spinel MgCo₂O₄ | DFT-LDA (remark: doubtful: it includes the strain energy of another functional's geometry) | formation energy from the elements: -1.92 eV atom⁻¹
Co5Al2In (space group Cmmm) | DFT (PBEsol) | formation energy from the elements: -0.16 eV atom⁻¹
Cr₃P₂ (space group P4/mbm) | TM (remark: doubtful: it includes the strain energy of another functional's geometry) | formation energy from the elements: -0.31 eV atom⁻¹
BaAu₅ (space group P6/mmm) | DFT-LDA (remark: doubtful: it includes the strain energy of another functional's geometry) | formation energy from the elements: -0.27 eV atom⁻¹